ωB97X-D3(BJ) predicts that the gas-phase reaction between GaF₃ and SiH₂ yielding the insertion product Ga(SiH₂F)F₂ has a Ga–F interatomic distance for the bond that reacts in the first reactant of 1.73 angstrom, a Mayer's bond order for the reacting gallium-fluorine bond in the first-listed reactant of 1.06 and a Ga partial charge in the first reactant (Hirshfeld scheme) of 0.83 e.
ωB97X-D3(BJ) gives gaseous GaF2Cl⁻ (doublet, anion of: chlorodifluorogallium) a centre-to-ligand Ga–F distance of 1.820 angstrom, an interatomic distance d(Ga-Cl) of 2.269 angstrom, a bond angle ∠(Cl–Ga–F) of 107 ° and a ∠F–Ga–F of 106 °.